Computed values

Within hybrid DFT (HSE06), a neutral Se vacancy (next to 2 Nb and 1 Pd) in PdNb2S2Se4 in C2/m, no. 12 (27-atom host supercell) is found to have a N(E) within ~0.4 eV of EF of 0.269 states/eV per atom. A neutral Mg interstitial in Ba2MgP2 in Ibam, no. 72 (30-atom supercell, elemental reference states) was studied in DFT (LDA) (remark: doubtful: it includes the strain energy of another functional's geometry), where its formation energy equals 0.98 eV. Within r2SCAN+rVV10, Mn substituting for Cr in HfNbCr4 in F-43m (1 in 16) is found to have an energy of substitution of -0.11 eV. Within optB88-vdW, the MgHfNi2Bi2 (110) surface in I-42d, no. 122 (slab thickness = 6.5 Å) (remark: doubtful: it includes the strain energy of another functional's geometry) is found to have a specific surface energy of 1.27 J/m². CaCrF5 in C2/c was studied in hybrid DFT (HSE06), where its formation energy per atom equals -3.50 eV atom⁻¹. Within DFT-PBEsol, the Sr2NbO4 (100) surface in I4/mmm, no. 139 (slab thickness = 8.0 Å) is found to have a specific surface energy of 1.00 J/m². Within optB88-vdW, the (100) surface of Ni2CuAl in I-4m2 (3.6 Å film) is found to have a N(E) within ~0.2 eV of EF of 0.841 states/eV per atom. Nb substituting for Ta in TaW7 in P4/mmm (1 in 4) was studied in r2SCAN+rVV10, where its N(E) within ~0.4 eV of EF equals 0.366 states/eV per atom. Within hybrid DFT (HSE06), the CdZn4S2Te3 (11-20) surface in R3m, no. 160 (slab thickness = 4.2 Å) is found to have a calculated band gap of 3.30 eV. Within DFT (r2SCAN), CaLaN4 in C2, no. 5 is found to have a unit-cell edge length a of 6.503 angstrom, a b-axis lattice constant of 4.056 angstrom and a cell parameter along the c axis of 6.517 angstrom. Within hybrid DFT (HSE06), a neutral Al vacancy (7-fold site) in LaY2Cu2Al7 in C2/m (36-atom cell) is found to have a N(E) within ~0.4 eV of EF of 0.359 states/eV per atom. A (110)-cut slab of Rh8Pt (~11 Å thick ({100} of the parent cubic lattice), outermost Rh replaced by Au) was studied in EV93, where its calculated band gap equals 0.00 eV. VCrFe2 in F-43m was studied in DFT (r2SCAN) (remark: doubtful), where its N(E) within ~0.2 eV of EF equals 0.952 states/eV per atom, its mean magnitude of the group velocity on the Fermi surface equals 2.075 10⁵ m/s, its spin polarization near EF equals 69.63 % and its largest local magnetic moment (spin contribution) equals 2.522 Bohr magnetons. Neutral Ge on the Si site in Hf4GeSi in I422, no. 97 (24-atom supercell, elemental reference states) was studied in DFT-PBEsol, where its formation energy equals 0.21 eV. Within PET-OMat-S (machine-learned potential), Sc2PBi in P6_3/mmc, no. 194 is found to have an incompressibility of 73 GPa. Within DFT (r2SCAN), In at the Au position (5-fold site) in YAu2Al4Si in P4/nmm, no. 129 (on 1 of 8 sublattice sites) is found to have an energy of substitution of 2.58 eV. the L21 ScCu2Ga (110) surface (slab thickness = 8.6 Å) was studied in DFT-PBEsol, where its specific surface energy equals 1.58 J/m². The (100) surface of Ca2CdAsSb in Cmc21 (6.6 Å film) was studied in WC, where its calculated band gap equals 0.29 eV. Within PBEsol+D3, a neutral K vacancy (9-fold site) in K6CdTe4 in P6_3mc, no. 186 (44-atom host supercell) (remark: doubtful) is found to have a total spin moment ms of the cell of 0.493 Bohr magnetons and a largest local magnetic moment (spin contribution) of 0.069 Bohr magnetons. Within WC, InGaAlP3 in Cc (remark: doubtful) is found to have a me* of 0.35 m₀. A neutral O vacancy in Pb2AlTaO6 in R-3, no. 148 (40-atom host supercell) was studied in DFT-PBEsol, where its calculated largest Eg near the Fermi energy equals 1.080 eV and its calculated gap between the highest occupied and lowest unoccupied levels equals 0.862 eV. A neutral interstitial B atom in Ru2Co3Ni in Pm, no. 6 (36-atom host supercell) was studied in DFT (LDA), where its N(E) within ~0.4 eV of EF equals 1.353 states/eV per atom, its spin polarization near EF equals -10.16 %, its total spin moment ms of the cell equals 23.97 Bohr magnetons and its largest local magnetic moment (spin contribution) equals 1.593 Bohr magnetons. A neutral Zr-on-Ti antisite in Zr2TiMoC4 in C2/m (32-atom cell, from the pure elements) was studied in DFT (r2SCAN), where its formation energy equals 0.19 eV. Ba2NiN2 in I4/mmm, no. 139 was studied in r2SCAN+rVV10, where its volume per atom equals 21.1 Å³/atom.